Simulation summary

With r²SCAN ΔSCF on r²SCAN+rVV10 geometries, we obtain for a surface Hf atom (bonded to 6 O, and to Cl of the adsorbate; 3.3 Å below the adsorbate-free surface's top heavy atom) beside intact adsorbed BCl3 on a-HfO₂ with OH coverage of 6.7 nm⁻² (coverage 0.84 per nm²) (remark: its lab check passed, but had no case like this; one small patch, and a learned potential made the glass; a bond of the surface opens; less sure for a transition metal in a compound) a Hf 4f7/2 core-level shift with respect to the substrate line of 0.37 eV, a Hf 4f7/2 initial-state shift vs. the substrate line of 0.36 eV and a relaxation contribution to the Hf 4f7/2 chemical shift with respect to the substrate peak of 0.01 eV.